{"formula": "Li₂ScBiTe₄", "sg": "P2/m", "xc": "rMS-RPBEl", "E_f [eV per atom]": -0.87}